Simulation summary

According to r2SCAN, an O atom (bonded to 2 Ga and 1 Zn; 2.48 Å from the defect) at an O vacancy holding two H (charge 0; as two H on metals; the missing O was bonded to 1 In, 1 Ga and 2 Zn; nearest metals Ga at 1.8 Å, Zn at 2.0 Å, In at 2.2 Å, Zn at 2.3 Å and In at 3.6 Å) in InGaZnO$_4$ quenched into the amorphous state at 270 K ps⁻¹ (remark: such values missed their lab check; a learned potential made the glass) has a ¹⁷O quadrupole coupling constant (C_Q) of 6.15 MHz and a quadrupolar asymmetry of 0.59.